Calculated properties

According to r2SCAN meta-GGA, the lithium mercury tantalum sulfide LiHgTaS₄ [I4̄, No. 82] has an optical dielectric constant calculated with r2SCAN of 6.11.

At the r2SCAN meta-GGA level, ordered Rb₀.₅K₀.₅BiO₃ [Fm3̄m, No. 225] shows a bulk modulus of 103 GPa.

At the r2SCAN+rVV10 level, the (001) face of cesium dysprosium silver telluride Cs₂DyAg₃Te₄ [Pnma, No. 62] shows a specific surface energy of 0.29 J m⁻².

At the r2SCAN meta-GGA level, intermetallic RuPtAl₂ (101) [P4/mmm, No. 123] shows a specific surface energy of 2.33 J m⁻².

According to r2SCAN meta-GGA, SrMgOTe [P6₃mc, No. 186] has an enthalpy of formation of -2.09 eV per atom.

At the r2SCANh level, the calcium gold oxide CaAu₂O₄ [I4₁/a, No. 88] (remark: without LO-TO splitting) shows a top zone-centre optical mode of 651 cm⁻¹.

According to HSE06 hybrid DFT, HfNH [R3̄m, No. 166] has a calculated bandgap of 2.21 eV.

At the Boltzmann equation in PET-MAD, on a structure that the potential relaxed and DFT didn't level, Lu₅Y₅Ni₈Au₂Sn₂Bi₆Sb₂ [I4̄, No. 82] (temperature: 300) shows a τ_4ph⁻¹/τ_tot⁻¹ for heat-carrying phonons at room temperature (machine-learned potential, Boltzmann equation) of 3.0 %, a phonon mean free path at which the normalized cumulative κL reaches 0.5 (BTE with an MLFF, T = 300 K) of 62.3 nm, an a-axis lattice thermal conductivity at room temperature (BTE, machine-learned potential) of 1.73 W m-1 K-1, a lattice thermal conductivity along the b axis at room temperature from the Boltzmann transport equation with a machine-learning potential of 1.73 W m-1 K-1 and a c-axis κ_lat at room temperature from Boltzmann transport with a machine-learned force field of 1.95 W m-1 K-1.

According to Boltzmann equation in r2SCAN+U, the nickel platinum oxide Ni₆PtO₈ [Fm3̄m, No. 225] (temperature: 300) (remark: without scattering by spins) has a r2SCAN+U direction-averaged lattice thermal conductivity κL at room temperature of 17.4 W m-1 K-1, a lattice thermal conductivity along the least conductive direction at room temperature (BTE, r2SCAN+U) of 17.36 W m-1 K-1 and a ratio of maximum to minimum directional lattice thermal conductivity at room temperature from the Boltzmann transport equation with r2SCAN+U of 1.00.

At the rev-vdW-DF2 level, BeB₂CN₄ [P1, No. 1] shows a magnetic moment per atom of 0.00 μB/atom.

At the strained cells' stresses (r2SCAN+rVV10) level, GaGe₂SbTe₆ [R3, No. 146] (temperature: 600, bands: hse06, carriers: electrons, doping: 19) shows an input longitudinal modulus for the AMSET calculation of 47 GPa.

At the r2SCAN meta-GGA level, LaIr₃SiB [P6̄m2, No. 187] shows a bulk modulus of 225 GPa.

At the r2SCAN meta-GGA level, Na2AgPS4 [I-4] shows a calculated bandgap of 2.10 eV.

According to DFT (PBEsol), Ta₄ReSi₂As [I4/mcm, No. 140] has a density of 14.10 g/cm3, a formation energy ΔEcp relative to the most competing phases of 111 meV/atom and a DOS at EF of 0.63 per eV per atom.

At the r2SCAN meta-GGA level, the lithium zirconium sulfide Li₂Zr₇S₉ [P3̄1m, No. 162] shows an atomic volume of 17.7 Å³/atom.

According to r2SCAN+rVV10, gallium vanadate [R3̄, No. 148] has a calculated minimum vertical gap between the valence and conduction bands of 3.14 eV.

At the DD-r2SCANH level, magnesium nitride [R3̄c, No. 167] shows a DD-r2SCANH minimum direct gap minus fundamental gap of 0.00 eV.

At the r2SCAN meta-GGA level, the zirconium niobium beryllium boride Zr₃NbBe₂B₆ [P6/mmm, No. 191] shows an atomic volume of 10.6 Å³/atom.

According to r2SCAN meta-GGA, the (102) surface of Cs4KSiBiAs2 [P21/m] (remark: perhaps lowered by a distortion) has a specific surface energy of 0.16 J m⁻².

At the r2SCAN+rVV10 level, Rb3As9P2 [Pbcn] shows an enthalpy of formation of -0.33 eV per atom.

According to Boltzmann equation in PET-MAD, on a structure that the potential relaxed and DFT didn't, the barium copper oxide BaCu₂O₄ [Fmmm, No. 69] (temperature: 300) has an off-diagonal share of the lattice thermal conductivity at room temperature in an MLIP-based BTE calculation of 5.61 %, a τ_4ph⁻¹/τ_tot⁻¹ for heat-carrying phonons at room temperature (machine-learned potential, Boltzmann equation) of 12.7 %, a phonon mean free path at which the normalized cumulative κL reaches 0.5 (BTE with an MLFF, T = 300 K) of 9.4 nm, an a-axis lattice thermal conductivity at room temperature (BTE, machine-learned potential) of 2.98 W m-1 K-1, a lattice thermal conductivity along the b axis at room temperature from the Boltzmann transport equation with a machine-learning potential of 2.26 W m-1 K-1 and a c-axis κ_lat at room temperature from Boltzmann transport with a machine-learned force field of 17.11 W m-1 K-1.

According to r2SCAN meta-GGA, Mo₂O₅Cl₂ [Cmc2₁, No. 36] has a magnetic moment per atom of 0.00 μB/atom.

At the HSE06 hybrid DFT level, bismuth niobate [C2/c, No. 15] shows a calculated bandgap of 3.77 eV. In the lab, BiNbO4 (phase not stated) shows a band gap of 2.6 eV.

According to r2SCAN meta-GGA, the titanium nickel hydride TiNi₄H [P4/mmm, No. 123] has an enthalpy of formation of -0.30 eV per atom.

According to r2SCAN meta-GGA, the barium hafnium tungsten oxide Ba₅Hf₂W₂O₁₅ [P3̄m1, No. 164] has an enthalpy of formation of -3.23 eV per atom.

At the r2SCAN meta-GGA level, Y5Ga2Pb13 [Pm] shows a min. optical phonon freq. of 31 cm⁻¹, a frequency of the highest optical mode at q = 0 neglecting LO–TO splitting of 143 cm⁻¹ and a vibrational frequency of yttrium moving in phase with its own copies of 95 cm⁻¹.

At the r2SCAN meta-GGA level, the calcium yttrium magnesium silicide CaYMgSi₂ [Pnma, No. 62] shows a density of 3.09 g/cm3, a formation energy ΔEcp relative to the most competing phases of 61 meV/atom, an atomisation energy per atom of 4.06 eV per atom and a DOS at EF of 0.36 per eV per atom.

At the r2SCAN meta-GGA level, the scandium zirconium carbide ScZr₃C₄ [Pm3̄m, No. 221] (spin-orbit: if heavy) shows a ρph(300 K) along the best-conducting direction (r2SCAN, SOC-corrected where applicable) of 8.52 uOhm cm, a maximum-to-minimum directional resistivity ratio from r2SCAN with any spin-orbit coupling correction of 1.00, a phonon contribution to the resistivity at 77 K from Ziman's formula with the r2SCAN functional and any spin-orbit coupling (SOC) correction of 0.37 uOhm cm, a phonon-limited temperature coefficient of resistivity α (300 K) of 0.511 % per K, a r2SCAN Drude scattering time τ of electrons at room temperature, including any SOC correction of 22.7 fs and a Drude plasma frequency from r2SCAN, SOC-corrected where applicable of 5.03 eV.

According to r2SCAN meta-GGA, intermetallic Hf₂IrCuSn₂ [P4̄m2, No. 115] has a density of 11.54 g/cm3, a formation energy ΔEcp relative to the most competing phases of -99 meV/atom and an atomisation energy per atom of 5.69 eV per atom.

At the Boltzmann equation in PET-OMat, on a structure that the potential relaxed and DFT didn't level, MnSiTeO₆ [P312, No. 149] (temperature: 300) shows an average phonon thermal conductivity at room temperature from Boltzmann transport with an ML potential of 8.85 W m-1 K-1, a lattice thermal conductivity (LTC) along the highest-LTC direction, MLFF-based BTE, 300 K of 10.66 W m-1 K-1, a MLIP-BTE phonon thermal conductivity at room temperature, minimised over all directions of 5.23 W m-1 K-1, a ratio of κL along the most conductive direction to that along the least conductive at room temperature (Boltzmann transport, ML interatomic potential) of 2.04, a Tr(κL)/3 of the isotope-pure crystal at room temperature from the phonon Boltzmann equation with an ML interatomic potential of 8.96 W m-1 K-1 and a mean frequency-normalised phonon linewidth at room temperature from MLIP-based Boltzmann transport of 1.20 %.

According to r2SCAN+rVV10, the cesium cadmium telluride Cs₄CdTe₃ [P4₂/mnm, No. 136] has an enthalpy of formation of -1.09 eV per atom.

According to r2SCAN meta-GGA, ordered Mg₂.₅Zn₀.₅Ga (112) [I4/mcm, No. 140] has a WF of 3.73 eV.